Task: estimate the a mean-field microkinetic model on r2SCAN+rVV10//rev-vdW-DF2 (worse than guessing on published processes) result for thermal ALD of Ir on Ir(211) from Ir(CH2CHCH2)(CO)3, then H2 (doses: 10 Pa for 2 s then 100 Pa for 10 s, with 5 s purges) (remark: this model missed its lab check; every site acts as a step edge in the model; the precursor already loosens a ligand as it lands; the model has no sink for the precursor's carbon, so any that stays limits growth; no sign that the precursor is stable; near this end, growth that counts as self-limited may still rise with the dose).
Answer: high-temperature end of the ALD window for a scan from 50 to 400 °C 100 °C

Task: estimate the harmonic transition-state theory on rev-vdW-DF2 result for O loss from MoO(N(CH3)2)* on the Mo(321) facet giving Mo(N(CH3)2)* + O* (remark: this method missed its lab check on barriers).
Answer: log10 of the forward rate coefficient in s⁻¹ at 200 °C 6.6, log10 of the forward rate coefficient in s⁻¹ at 300 °C 7.7, log10 of the forward rate coefficient in s⁻¹ at 400 °C 8.5 and log10 of the reverse rate constant in s⁻¹ at 300 °C, per site at unit coverages 7.9

Task: estimate the DFT-PBEsol result for diffusion of the O self-interstitial along the Σ5 (210)[001] symmetric tilt grain boundary in rock-salt MgO (charge -2) (remark: not checked against measurements; no finite-size charge correction).
Answer: activation energy for migration along [001] 0.10 eV, activation energy for migration along [1-20] 1.63 eV and migration barrier along the easiest direction, referenced to bulk -0.22 eV

Q: What does r2SCAN+rVV10 give for (dimethylamino)trimethylsilane adsorbed on Si(100)-(2×1):Cl with one Cl per dimer atom (1.18 nm² cell) (remark: not checked against measurements)?
A: The energy of molecular adsorption, with negative values meaning bound is -0.47 eV.